DFT results

GaP with 3×10¹⁶ cm⁻³ Cd at +0.6% strain by effective-mass theory with HSE06 parameters and dopant level (remark: the next with an even envelope) => splitting to the next level 35.1 meV
Be-doped InP (2×10¹⁴ cm⁻³) under +0.6% strain by VASP (r2SCAN) (remark: the next with an even envelope) => splitting to the next level 25.7 meV
Ge-doped GaAs (1.8×10¹⁴ cm⁻³) under +0.3% strain by VASP (r2SCAN) (remark: the next with an even envelope) => splitting to the next level 12.3 meV
GaP containing 5×10¹⁶ magnesium atoms/cm³ at a strain of +0.4% by effective-mass theory with HSE06 parameters and dopant level (remark: the next with an even envelope) => splitting to the next level 23.0 meV
silicon doped with gallium to 1×10¹⁵ cm⁻³ under a strain of +0.4% by VASP (PBEsol) (remark: the next with an even envelope) => splitting to the next level 27.0 meV
InP:Si ([Si] = 1.5×10¹³ cm⁻³, ε = +0.6%) by VASP (PBEsol) (remark: the next with an even envelope) => splitting to the next level 26.2 meV
Si-doped GaAs (4×10¹⁴ cm⁻³) under +0.15% strain by VASP (r2SCAN) (remark: the next with an even envelope) => splitting to the next level 6.14 meV
Cd-doped InP (1×10¹⁵ cm⁻³) under +0.33% strain by VASP (r2SCAN) (remark: the next with an even envelope) => splitting to the next level 15.2 meV
silicon strained by −0.4% and containing 3×10¹⁴ arsenic atoms per cm³ by effective-mass theory with HSE06 parameters and dopant level (remark: the next with an even envelope) => splitting to the next level 8.01 meV
SiC with 1.2×10¹⁶ cm⁻³ P at +0.44% strain by effective-mass theory with HSE06 parameters and dopant level (remark: the next with an even envelope) => splitting to the next level 31.8 meV